formula & system & functional & remark & average adatom–adatom binding energy per atom of the cluster, isolated-adatom reference (positive = attractive) [eV] & energy cost of splitting off one atom as an isolated adatom [eV] & per-atom atomisation energy of the adsorbed cluster into gas-phase atoms, leaving the clean slab [eV] \\
\hline
Pd 2-atom cluster supported on TiN(111) with a complete O layer occupying the next layer of N sites & minimum-energy configuration found, non-reacted with the surface & r²SCAN+rVV10 & this method missed its lab check; an idealized termination & 0.14 & 0.27 & 1.96 \\